Calculated properties

Task: estimate the LAK on r²SCAN geometries result for InN (P63mc) with S on 6.25% of the N sites (2.0×10²¹ cm⁻³) (periodic array of neutral dopants, at the undoped r2SCAN lattice, no spin-orbit coupling) (remark: not checked against measurements).
Answer: Fermi level above the conduction band edge 1.964 eV

Q: What does LAK on r²SCAN geometries give for crystalline BP (F-43m) containing 3.12 Se_P impurities per hundred P sites (1.3×10²¹ cm⁻³) (neutral dopants arranged periodically, fixed undoped r2SCAN cell, without spin-orbit interaction) (remark: not checked against measurements)?
A: The Fermi level above the conduction band edge (undoped host with as many electrons in jellium) is 0.297 eV.